CuScS2 in C2/m
functional: DFT (r2SCAN)
maximum polar-mode LO frequency ω_LO: 376 cm⁻¹

BaSrZnP₂ in Cmc2₁
functional: r²SCAN and r²SCAN+rVV10
maximum polar-mode LO frequency ω_LO: 298 cm⁻¹

CuWO₃F₂ in P2₁/m
functional: PBEsol+U
maximum polar-mode LO frequency ω_LO: 1050 cm⁻¹

KSbSe₂ in P1̄
functional: r²SCAN and r²SCAN+rVV10
maximum polar-mode LO frequency ω_LO: 237 cm⁻¹

La2Ti2O7 in Cmc21
functional: DFT (r2SCAN)
maximum polar-mode LO frequency ω_LO: 833 cm⁻¹

Ba₃Ga₃NbSi₂O₁₄ in P321
functional: DFT (r2SCAN)
maximum polar-mode LO frequency ω_LO: 1028 cm⁻¹

Zn₄MnTe₅ in Cm
functional: r²SCAN+rVV10 and PBEsol+U
maximum polar-mode LO frequency ω_LO: 214 cm⁻¹

TlScTe₂ in R3̄m
functional: r²SCAN and r²SCAN+rVV10
maximum polar-mode LO frequency ω_LO: 252 cm⁻¹

CuZn₂F₆ in P4₂/mnm
functional: r²SCAN and HSE06
maximum polar-mode LO frequency ω_LO: 543 cm⁻¹

Ca2GaAlO5 in Ima2
functional: DFT (r2SCAN)
maximum polar-mode LO frequency ω_LO: 763 cm⁻¹

Rb₄Fe₂O₅ in C2/c
functional: r²SCAN+U and HSE06
maximum polar-mode LO frequency ω_LO: 766 cm⁻¹

La₂Be₂O₅ in C2/c
functional: DFT (r2SCAN)
maximum polar-mode LO frequency ω_LO: 909 cm⁻¹

NaGaCr2O8 in C2/m
functional: DFT (r2SCAN)
maximum polar-mode LO frequency ω_LO: 1067 cm⁻¹

MnZrF₆ in R3̄
functional: r²SCAN+U and HSE06
maximum polar-mode LO frequency ω_LO: 635 cm⁻¹

HoBi₂O₄Br in P4/mmm
functional: DFT (r2SCAN)
maximum polar-mode LO frequency ω_LO: 542 cm⁻¹

Sr3TaAs3O in Pnma
functional: r²SCAN and r²SCAN+rVV10
maximum polar-mode LO frequency ω_LO: 694 cm⁻¹

AgCrHfS₄ in Cm
functional: r²SCAN and PBEsol+U
maximum polar-mode LO frequency ω_LO: 360 cm⁻¹

Ba₆Mn₅O₁₅ in R32
functional: r²SCAN+U and HSE06
maximum polar-mode LO frequency ω_LO: 692 cm⁻¹

SnHPO₄ in P2₁/c
functional: r²SCAN and r²SCAN+rVV10
maximum polar-mode LO frequency ω_LO: 2967 cm⁻¹

La4Al2O9 in P21/c
functional: DFT (r2SCAN)
maximum polar-mode LO frequency ω_LO: 888 cm⁻¹

Cs₃BAs₂ in C2/c
functional: r²SCAN and r²SCAN+rVV10
maximum polar-mode LO frequency ω_LO: 1025 cm⁻¹

NaPr₂(SO₄)₂F₃ in C2/c
functional: DFT (r2SCAN)
maximum polar-mode LO frequency ω_LO: 1240 cm⁻¹

CuAlBr4 in P-42c
functional: r²SCAN and r²SCAN+rVV10
maximum polar-mode LO frequency ω_LO: 414 cm⁻¹

SrPd(SeO3)2 in C2/c
functional: DFT (r2SCAN)
maximum polar-mode LO frequency ω_LO: 862 cm⁻¹

MgCO₃ in P321
functional: DFT (r2SCAN)
maximum polar-mode LO frequency ω_LO: 1603 cm⁻¹

Ba3As4 in Fdd2
functional: r²SCAN and r²SCAN+rVV10
maximum polar-mode LO frequency ω_LO: 235 cm⁻¹

Na2Te4O9 in P-1
functional: DFT (r2SCAN)
maximum polar-mode LO frequency ω_LO: 819 cm⁻¹

Bi₁₂CoO₂₀ in I23
functional: r²SCAN+U and HSE06
maximum polar-mode LO frequency ω_LO: 639 cm⁻¹

PdSe in P42/mbc
functional: DFT (r2SCAN)
maximum polar-mode LO frequency ω_LO: 266 cm⁻¹

LaBiV2O8 in I-4m2
functional: DFT (r2SCAN)
maximum polar-mode LO frequency ω_LO: 937 cm⁻¹

MgGaAlO₄ in P4₁22
functional: DFT (r2SCAN)
maximum polar-mode LO frequency ω_LO: 785 cm⁻¹

AgAlSe₂ in P4₂/m
functional: r²SCAN and r²SCAN+rVV10
maximum polar-mode LO frequency ω_LO: 384 cm⁻¹